First-principles data

Within optB86b-vdW on r2SCAN geometries, solute Sn atoms in Nb4N3 (space group I4/mmm, tetragonal) (rich limits from the elemental reference phases or the onset of spontaneous vacancy formation, neglecting secondary compound phases) (remark: the same calculation in r2SCAN missed its lab check; this route is in doubt) is found to have an activation energy for Nb-vacancy-mediated diffusion at equilibrium under Nb-rich conditions, referenced to the most stable site of 4.93 eV and an activation energy for Nb-vacancy-mediated diffusion at equilibrium under N-rich conditions, referenced to the most stable site of 2.92 eV.